Calculated properties

low-density amorphous structure of InGaZnO4 at 4.75 grams per cubic centimetre, O atom (bonded to 1 In and 2 Ga; 2.91 Å from the defect) at an O vacancy holding one H (charge -1; as H on metal; the missing O was bonded to 1 In, 1 Ga and 2 Zn; nearest metals Zn at 1.7 Å, Ga at 2.0 Å, Zn at 2.3 Å, In at 2.5 Å and Zn at 3.2 Å) by HSE06 on r2SCAN geometries (remark: such values missed their lab check; a learned potential made the glass; it may ionize in a larger cell; metals trap two of the electrons, and in HSE06 such forms are almost never as stable as charge +1) => C_Q (e²qQ/h) of ¹⁷O 6.28 MHz